First-principles data

PdNiGe (P4/nmm), neutral vacant germanium site (Va_Ge), simulation box of 24 atoms | PW91 | density of states within about 0.4 eV of the Fermi level: 0.399 states/eV per atom
GeCSi6 (Pm) | GFN1-xTB (tight binding) | density of states within about 0.4 eV of the Fermi level: 0.124 states/eV per atom | energy of mixing from GeSi3 and CSi3 in the P2/m structure: 13.93 meV/atom
FeB-type ThSi, yttrium atom occupying a thorium lattice site (Y_Th), substituted fraction x = 1/16 | DFT-PBEsol | density of states within about 0.4 eV of the Fermi level: 0.758 states/eV per atom
ThCr2Si2-type LaPd2As2, neutral lanthanum self-interstitial (La_i), simulation box of 25 atoms | DFT-PBEsol | density of states within about 0.4 eV of the Fermi level: 0.368 states/eV per atom
hcp Cu (P63/mmc) | LAK | density of states within about 0.4 eV of the Fermi level: 0.290 states/eV per atom
hexagonal YSi2, hafnium atom occupying an yttrium lattice site (Hf_Y), substituted fraction x = 1/12 | DFT (r2SCAN) | density of states within about 0.4 eV of the Fermi level: 0.489 states/eV per atom
ordered Sn0.5Si0.125Ge0.375 (P3m1), neutral lithium interstitial (Li_i), simulation box of 32 atoms | SCAN | density of states within about 0.4 eV of the Fermi level: 0.167 states/eV per atom
SnSi4C3Ge2 (Cm), neutral Sn-on-Si antisite (site 3 of 4), 30-atom cell | GFN1-xTB (tight binding) | density of states within about 0.4 eV of the Fermi level: 0.157 states/eV per atom
Co3NiSi8 (Pm-3m), arsenic atom occupying a silicon lattice site (As_Si), substituted fraction x = 1/16 | DFT-PBEsol | density of states within about 0.4 eV of the Fermi level: 0.253 states/eV per atom
fluorite-type CoSi2 (Fm-3m), neutral Si-on-Co antisite, 24-atom cell | DFT-PBE | density of states within about 0.4 eV of the Fermi level: 0.246 states/eV per atom
simple cubic Ge (Pm-3m) | GFN1-xTB (tight binding) | density of states within about 0.4 eV of the Fermi level: 0.485 states/eV per atom
CaFe2As2 (Fmmm) | BLYP (remark: doubtful) | density of states within about 0.4 eV of the Fermi level: 0.667 states/eV per atom
Pt10TlInAsP (Pmm2) | DFT-PBEsol | density of states within about 0.4 eV of the Fermi level: 0.241 states/eV per atom | energy of mixing from Pt10Tl2AsP and Pt10In2AsP in the Pmmm structure: -0.074 meV/atom
CsBi2 (Fd-3m), antimony atom occupying a bismuth lattice site (Sb_Bi), with 25% antimony | DFT-PBEsol (remark: doubtful) | density of states within about 0.4 eV of the Fermi level: 0.591 states/eV per atom
TiPtSe2Te2 (P3m1) | PBE+D3(BJ) | density of states within about 0.4 eV of the Fermi level: 0.411 states/eV per atom
ZrC (P63/mmc) | DFT-PBE (remark: doubtful) | density of states within about 0.4 eV of the Fermi level: 0.180 states/eV per atom
HfTi2NbSi8 (Pm), neutral Si vacancy (site 7 of 8), 24-atom cell | DFT-PBEsol | density of states within about 0.4 eV of the Fermi level: 0.318 states/eV per atom
RuAl (R-3m), neutral Ru vacancy, under -1.5% of biaxial strain in the (111) plane, 32-atom cell | DFT-PBE | density of states within about 0.4 eV of the Fermi level: 0.699 states/eV per atom
Hf5C3N2 (C2/m) | DFT (r2SCAN) | density of states within about 0.4 eV of the Fermi level: 0.215 states/eV per atom
NbS2 (P63/mmc), neutral vacant niobium site (Va_Nb), simulation box of 24 atoms | PBE+D3(BJ) | density of states within about 0.4 eV of the Fermi level: 0.612 states/eV per atom
PbGe7 (Pmm2), neutral lead antisite on the germanium site (Pb_Ge) (site 4 of 5), simulation box of 32 atoms | DFT (r2SCAN) | density of states within about 0.4 eV of the Fermi level: 0.073 states/eV per atom
NiCuSb2 (P-3m1), neutral copper antisite on the nickel site (Cu_Ni), simulation box of 36 atoms | vdW-DF-cx | density of states within about 0.4 eV of the Fermi level: 0.394 states/eV per atom
TaN (P63/mmc) | DFT-PBE | density of states within about 0.4 eV of the Fermi level: 0.159 states/eV per atom
MgAg2Cd (Fm-3m), neutral Mg-on-Cd antisite, 32-atom cell | DFT-PBEsol | density of states within about 0.4 eV of the Fermi level: 0.279 states/eV per atom
ordered Sn0.25Si0.25Ge0.5 (R3m), indium atom occupying a tin lattice site (In_Sn), substituted fraction x = 1/7 | RPBE | density of states within about 0.4 eV of the Fermi level: 0.118 states/eV per atom
SrCa6Pb (P4/mmm), neutral Ca interstitial, 32-atom cell | DFT-PBEsol | density of states within about 0.4 eV of the Fermi level: 0.938 states/eV per atom
hexagonal HfB2, gallium atom occupying a boron lattice site (Ga_B), substituted fraction x = 1/16 | rSCAN | density of states within about 0.4 eV of the Fermi level: 0.100 states/eV per atom
ordered MoP0.5As1.5 (Cm), silicon atom occupying an arsenic lattice site (Si_As) (site 1 of 3), with 16.7% silicon | DFT-PBEsol | density of states within about 0.4 eV of the Fermi level: 0.332 states/eV per atom
CoWP (Pnma), manganese atom occupying a cobalt lattice site (Mn_Co), substituted fraction x = 1/8 | DFT (r2SCAN) | density of states within about 0.4 eV of the Fermi level: 0.611 states/eV per atom
ordered Hf0.5Zr0.5W2 (F-43m), tantalum atom occupying a tungsten lattice site (Ta_W), substituted fraction x = 1/16 | DFT (r2SCAN) | density of states within about 0.4 eV of the Fermi level: 0.466 states/eV per atom
rock-salt HfC (Fm-3m) | PBE+SOC | density of states within about 0.4 eV of the Fermi level: 0.134 states/eV per atom
ScTaC2 (R-3m), boron atom occupying a carbon lattice site (B_C), substituted fraction x = 1/14 | DFT-PBEsol | density of states within about 0.4 eV of the Fermi level: 0.194 states/eV per atom